Simulation summary

We ran HISS on rhombohedral BaSn2I6 (barium tin iodide) in No. 166 and found that its theoretical band gap E_g is 2.53 eV. We ran PBEsol on orthorhombic RbCs3H4Po4 in No. 44 and found that its theoretical band gap E_g is 0.00 eV. When W3SnSe4Te4 in Pmm2 is calculated with HSE06, the theoretical band gap E_g is 0.00 eV. When tetragonal LiZn2ScSe4 (lithium zinc scandium selenide) in No. 121 is calculated with HSE06, the theoretical band gap E_g is 3.16 eV. When orthorhombic Ru3Ni intermetallic in No. 25 is calculated with r2SCAN+rVV10, the theoretical band gap E_g is 0.00 eV. When tetragonal ZrHfSi2O8 in No. 82 (-2.4% (001) biaxial strain) is calculated with HSEsol, the theoretical band gap E_g is 6.18 eV. When orthorhombic La4CuIn3 intermetallic in No. 25 (uniaxial strain ∥ [010]: +1%) is calculated with PBEsol, the theoretical band gap E_g is 0.00 eV. We ran PBEsol0 on rhombohedral Mg2CdZn2Se5 (magnesium cadmium zinc selenide) in No. 160 (lattice parameters set to Mg2CdZn2S5 values) and found that its theoretical band gap E_g is 3.37 eV. When rhombohedral Al2NP in No. 160 is calculated with SCAN+rVV10, the theoretical band gap E_g is 0.00 eV. In experiments on unstrained GeO2 (rutile, P42/mnm), the band gap is 4.68 eV. When rutile GeO2 in No. 136 (+2% biaxial strain in (110), no Poisson relaxation) is calculated with PBE0, the theoretical band gap E_g is 3.79 eV. When orthorhombic Pt2SeS in No. 69 (uniaxial strain ∥ [100]: -1.5%) is calculated with HSE06, the theoretical band gap E_g is 1.34 eV. We ran WC on cubic V4FeW3 intermetallic in No. 229 and found that its theoretical band gap E_g is 0.00 eV. We ran r2SCAN on tetragonal BaSrTa2O6 (barium strontium tantalum oxide) in No. 123 (under +1.2% shear between [001] and [110]) and found that its theoretical band gap E_g is 0.00 eV. We ran HSE06 on KHS in P21/m (+2.4% biaxial strain in the (001) plane, other dimensions held) and found that its theoretical band gap E_g is 4.25 eV. We ran r2SCAN on MgZnSn2Se3Te in Cm and found that its theoretical band gap E_g is 1.10 eV. We ran HSE06 on K5AuBr4 in C2/m and found that its theoretical band gap E_g is 3.99 eV. We ran ωB97X on InAl3O6 in R-3 and found that its theoretical band gap E_g is 10.74 eV. We ran HSE06 on cubic Rb2AuCl (rubidium gold chloride) in No. 225 and found that its theoretical band gap E_g is 3.96 eV. We ran HSEsol on tetragonal Ca4Zn intermetallic in No. 87 (lattice parameters set to Sr4Zn values) and found that its theoretical band gap E_g is 0.00 eV. As measured, unstrained CdS (sphalerite, F-43m) has a band gap of 2.4 eV. We ran PBEsol+D3(BJ)+SOC on zinc-blende CdS in No. 216 (under +3% shear between [110] and [001]) and found that its theoretical band gap E_g is 0.87 eV. We ran HISS+SOC on monoclinic PtBr3I in No. 12 and found that its theoretical band gap E_g is 1.00 eV. We ran PBEsol on HfZrNi2 in Amm2 and found that its theoretical band gap E_g is 0.00 eV. We ran PBEsol+D3(BJ) on Ag2HgGeS2Se2 in C2 (remark: doubtful: the gap is so narrow that the bands may be crossed or inverted) and found that its theoretical band gap E_g is 0.08 eV. When trigonal Ga2In2PSb3 in No. 156 (ε = +1.6% along [0001], all other strain components zero) is calculated with r2SCAN, the theoretical band gap E_g is 0.00 eV.